Calculated properties

According to transition-state theory on PBEsol with r2SCAN+rVV10's prefactor, Pd on 1L 1T-PtS2 (one adsorbed atom) (remark: the same calculation in r2SCAN+rVV10 missed its lab check on barriers) has a rate per path of hopping in the easiest direction (25 °C) of 1.4e+10 s⁻¹ and a rate per path of hopping in the easiest direction (100 °C) of 3.3e+10 s⁻¹.
At the HSE06 on r2SCAN+rVV10 geometries level, polar orthorhombic (Pca21) ZrO2 with V on 3.12% of the cation sites and N on 1.56% of the anion sites (stress-free, one quasi-random Zr31VO63N cell, uniform polarization reversal with oxygen crossing the cation planes, through Pbcm) (remark: not checked against measurements) shows a switching barrier of 161.0 meV per formula unit.
According to r2SCAN ΔSCF on HSE06+D3(BJ) geometries, an Al atom (bonded to 4 O at 1.87 to 1.94 Å and 1 Sn at 2.66 Å; 1.3 Å from the defect's centre; 0.6 Å into the amorphous Al2O3 from the interface) at a regular Sn-Al bond with added H (charge +1; 0.3 Å into the SnO from the interface) in a stack of a-Al2O3/SnO(001) (remark: atoms' shifts narrowly missed their lab check; one small model of the interface; the passivant doesn't stay bonded at the defect; the named bond stays whole, and another breaks; the frozen core made Al's shifts 12% off in test molecules) has a core-level Al 2p binding-energy shift (relative to the mean line inside the amorphous Al2O3 without the defect) of 0.62 eV.
According to DFT-PBEsol, the band of the Hf-Cl stretch of Cl bonded to Hf (mixed with the motion of the slab's own bonds; 2 modes per cell) at the reacting site before the step HfCl3* → HfCl2* + Cl* (earlier: HfCl4 dissociates at its bond to Cl) on bare α-Al2O3(0001) (1.4 nm² cell) (remark: not checked against measurements; other bonds also changed, which the equation doesn't show; less sure, as it couples to atoms that were held) has an infrared intensity (per cell, field normal to the surface) of 27 km/mol.
At the optB88-vdW//rev-vdW-DF2 level, CH3 adsorbed on Al-terminated θ-CuAl2(001) precovered with 3.8 (Cp) per nm² (simulation cell of 1.83 nm² in the surface plane) (remark: the same calculation in rev-vdW-DF2 missed its lab check on clean surfaces; the surface itself rearranges; the search may have missed a lower arrangement of the layer; the clean surface's cell may differ in width) shows a change in adsorption energy from the clean surface (positive if weaker) of 0.58 eV.
According to DFT-r2SCAN, Zr on the Si site in NbSi2 [P6222, #180] (rich limits from the elemental reference phases or the onset of spontaneous vacancy formation, neglecting secondary compound phases) (remark: not checked against measurements) has a solution energy (Nb-rich, Zr from bulk Zr) of 1.06 eV and a solution energy (Si-rich, Zr from bulk Zr) of 1.86 eV.
According to DD-PBE0 on HSE06 geometries, Mn on Ga's site next to Si on Ga's site in wurtzite GaN [P63mc] (charge 0, spin 5/2, about Cs symmetry, nucleus: Si with 4 N at 1.74 to 1.79 Å, part of the defect, 3.18 Å from the atom with the most spin) has a net spin on the atom (in its Voronoi cell) of 0.009 electrons.
According to DD-RSH-CAM, interstitial Na in zinc-blende CdTe [F-43m] (remark: a lower state may be missing; this method missed its lab check) has a highest stable charge of 1 e and a lowest stable charge of 0.00 e.
According to binary-encounter-Bethe (BEB) theory on G0W0 levels//ωB97X-D3(BJ), gaseous Pt(CO)2 (name: dicarbonylplatinum) (remark: not checked against measurements) has an electron-impact ionization rate coefficient (Maxwellian electrons, kT = 2 eV) of 6.6e-16 m³/s, an electron-impact ionization rate coefficient (Maxwellian electrons, kT = 3 eV) of 4.2e-15 m³/s, an electron-impact ionization rate coefficient (Maxwellian electrons, kT = 5 eV) of 2.2e-14 m³/s and an electron-impact ionization rate coefficient (Maxwellian electrons, kT = 10 eV) of 9.9e-14 m³/s.
At the DD-RSH-CAM level, Li on Al's site in Ga3AlP4 [P-43m] (an ordered alloy) (remark: not converged with the cell's size; a charge may not be stable) shows a transition level above valence band (0/-1) of 0.49 eV, a transition level below conduction band (0/-1) of 1.88 eV, a transition level above valence band (-1/-2) of 0.66 eV and a transition level below conduction band (-1/-2) of 1.72 eV.
According to TASK on r2SCAN geometries, CdTe (space group F-43m) doped with 9.0×10²⁰ cm⁻³ Cu occupying 6.25% of the Cd sublattice (regular array of uncharged dopant atoms, r2SCAN+rVV10-optimized cell of the undoped host, spin-orbit effects omitted) (remark: not checked against measurements) has a Fermi level below the valence band edge of 0.138 eV and a Fermi level below the conduction band edge of 1.955 eV.
According to r2SCAN ΔSCF on r2SCAN+rVV10 geometries, a C atom (in C4H12N2Ti; bonded to 3 H and N; one of 4 alike) of the adsorbed product of the step O-H* + O-Ti(NMe2)3* → (O)2Ti(NMe2)2* + HNMe2 (earlier: Ti(NMe2)4 binds at O-H and loses NMe2 as HNMe2) on La2O3(0001) (hexagonal, hydroxylated, 10.0 OH/nm²) (surface concentration Γ = 0.83 nm⁻²) (remark: its lab check passed, but had no case like this; one of several forms of this termination; the surface is metastable, as it has a lower form; the product may have lower forms; a little less sure, as it converged slowly) has a core-level C 1s binding energy (from the vacuum level of the adsorbate-free surface, calibrated to one measured line) of 289.76 eV.
According to r2SCAN+rVV10 on r2SCAN geometries, one impact of a neutral 25 eV O atom on clean monoclinic HfO2(-111) surface (0 K slab, normal-incidence trajectory whose line lies 0.80 Å from O 1.2 Å under the top and 1.59 Å from Hf 1.2 Å under the top, taken at the projectile's force maximum) (remark: not checked against measurements; one trajectory, not a mean) has a potential energy (relative to the slab at rest and the projectile far away) of 7.43 eV.
According to DFT-HSE06, interstitial H near the interface of nitrided SiO2 on 4H-SiC(11-20) (2.3 Å into the amorphous SiO2 from interface 1, bonded to 1 N at charge +1, bonded to 1 Si at charge -1, Fermi level at the VBM of 4H-SiC, against H2 molecules) (remark: one site in one model; its depth differs with its charge; not checked against measurements) has a formation energy (charge +1) of -1.40 eV and a formation energy (charge -1) of 4.10 eV.
At the RPBE//rev-vdW-DF2 level, the reaction SiF3CH3* → SiF2CH3* + F* on Si-terminated Mo5Si3(110) (remark: the reactant is unbound in this method, so this means little) shows an activation barrier from the adsorbed reactant of 1.26 eV.
According to PBEsol ΔSCF on r2SCAN+rVV10 geometries, a Cl atom (bonded to Si of the surface) of reacted MoO2Cl2 (split into ClMoO2 (on Si) and Cl (on Si)) on bare Si(111), with adatoms and rest atoms (2×2) (coverage 0.65 per nm²) (remark: its lab check passed, but had no case like this; the real surface's full reconstruction is left out; other products may be lower; less sure, as electrons probably drifted into a level that the hole pulls down) has a core-level Cl 2p3/2 binding energy (from the vacuum level of the adsorbate-free surface, calibrated to one measured line) of 203.82 eV.
According to a mean-field microkinetic model on RPBE//rev-vdW-DF2 (worse than guessing on published processes), Ti5Si3 thermal ALD (Ti(N(CH3)2)4 pulse, then SiH2I2 pulse) on the Si/Ti-terminated (0001) face of Ti5Si3 (doses: 10 Pa for 2 s then 100 Pa for 10 s, with 5 s purges) (remark: this model missed its lab check; the model has no sink for the precursor's carbon, so any that stays limits growth; etching; that may be false, as this functional puts deposition too far uphill; etching may be this functional's error) has a net Si growth per cycle (200 °C) of -0.094 atoms/nm² and a net Ti growth per cycle (200 °C) of -0.16 atoms/nm².
At the LC-ωPBE-D3(BJ)/SMD//B3LYP-D4 level, hydrolysis of SiF3–OSiH3 (a cluster mimicking SiO2) at the Si–O bond promoted by HF(aq) (with 3 extra explicit water molecules and 1 M etchant, via an associative route) (remark: this method missed its lab check; another of the molecules may react from a side branch more easily) shows a Gibbs energy barrier at 25 °C (largest rise from the reactants or any minimum reached first) of 47.6 kJ/mol and a log10 of the Eyring rate per bond in s⁻¹ (25 °C, 1 mol/L of etchant) of 4.5.
At the r2SCAN+rVV10 level, a free-standing (110) film of 6 cation layers cut from rutile (P42/mnm) TiO2 (2×1 cell, bare, doped with 1 Mg for Ti and 1 O vacancy per 38 Å² cell, dopants in the middle layers) (remark: not checked against measurements) shows a mean change on doping in the bond vectors of cation layer 1 (counted from the surface, mean of both faces) of 0.02 Å, a mean change on doping in the bond vectors of cation layer 2 (counted from the surface, mean of both faces) of 0.04 Å and a mean change on doping in the bond vectors of cation layer 3 (counted from the surface, mean of both faces) of 0.29 Å.
According to RPBE//rev-vdW-DF2, the reaction Ir(EtCp)(cod)* → Ir(cyclo[C(CHCH3)CHCHCHCH])(cod)* + H* on Ir(111) precovered with 5.6 CO per nm² (1.61 nm² cell, cod: 1,5-cyclooctadiene) (remark: the barrier may be too high, as the path starts above the reactants' lowest state; any barrier to entering the layer is left out; only an estimate, as no saddle converged) has an energy of the transition state relative to the gas-phase reactant of 1.97 eV.
According to r2SCAN+rVV10, a single CuInP2S6-type layer of AgBiP2Se6 (dipole-up state, relaxation started from a polar geometry) (remark: not checked against measurements) has a shortest Bi-Se distance (Bi with 6 neighbors) of 2.95 Å, a longest Bi-Se distance (Bi with 6 neighbors) of 2.96 Å, a shortest Ag-Se distance (Ag with 6 neighbors) of 2.81 Å and a longest Ag-Se distance (Ag with 6 neighbors) of 2.95 Å.
According to HSE06 on r2SCAN geometries, a Zn atom (bonded to 4 O at 1.88 to 2.01 Å) in a-GaZnO (Ga:Zn = 2:1) (defect-free, melt-quenched sample 7) (remark: such values missed their lab check; a learned potential made the glass) has a quadrupole coupling C_Q of ⁶⁷Zn of -28.7 MHz.
According to HSE06 on r2SCAN geometries, an O atom (bonded to 1 In and 2 Ga; 3.04 Å from the defect) at interstitial H (charge -1; as a hydroxyl; nearest metals Ga at 2.6 Å, Ga at 2.6 Å, Ga at 2.8 Å, Ga at 3.4 Å and Zn at 3.4 Å) in amorphous indium gallium zinc oxide with an atomic ratio of In:Ga:Zn = 2:3:1 (remark: such values missed their lab check; a learned potential made the glass; it may ionize in a larger cell; metals trap two of the electrons, and in HSE06 such forms are almost never as stable as charge +1) has a quadrupole coupling C_Q of ¹⁷O of 5.22 MHz.
At the DFT-r2SCAN level, an H atom (of a hydroxyl; nearest O at 0.995 and 1.57 Å; its O has Ga at 1.95 Å (which has 4 O), Ga at 2.24 Å (5 O), In at 2.24 Å (6 O)) at interstitial H (charge +1; as a hydroxyl; nearest metals Ga at 2.4 Å, Ga at 2.5 Å, Ga at 2.6 Å, In at 2.8 Å and Ga at 2.8 Å) in a-InGaO (In:Ga = 1:5) (remark: such values missed their lab check, which had only other elements; a learned potential made the glass) shows a quadrupole coupling C_Q of ²H of 0.194 MHz and a field-gradient asymmetry η of 0.01.